melt-quenched amorphous Sb₂₂Te₇₈
functional: r²SCAN+rVV10
remark: a learned potential made the glass
density: 5.90 g/cm³